stannite-type Cu$_2$CdSnS$_4$, hole carriers by r2SCAN + SOC (remark: The undoped crystal's own electrons and holes change the coefficient by 10 μV/K or more up to 10¹⁸ per cm³ at 300 K, up to 10¹⁹ at 600 K and up to 10²⁰ at 900 K, and the second set's often at heavier doping and lower temperature too. Those values, of which some even have their sign reversed, hang on the gap, and on giving electrons and holes the same relaxation time. r2SCAN usually makes a gap too narrow. HSE06 gives these bands a gap of 1.07 eV) => Seebeck coefficient at 300 K (doping 1e+18 per cm³) 572 μV/K, Seebeck coefficient at 300 K (doping 1e+19 per cm³) 390 μV/K, Seebeck coefficient at 300 K (doping 1e+20 per cm³) 214 μV/K, Seebeck coefficient at 300 K (doping 1e+21 per cm³) 74 μV/K
Lu$_4$Zr$_3$O$_{12}$ in P$\bar{1}$, hole carriers by r2SCAN + SOC (remark: The holes are so heavy that they may hop rather than move in bands, which the calculation assumes) => Seebeck coefficient at 300 K (doping 1e+18 per cm³) 763 μV/K, Seebeck coefficient at 300 K (doping 1e+19 per cm³) 565 μV/K, Seebeck coefficient at 300 K (doping 1e+20 per cm³) 366 μV/K, Seebeck coefficient at 300 K (doping 1e+21 per cm³) 168 μV/K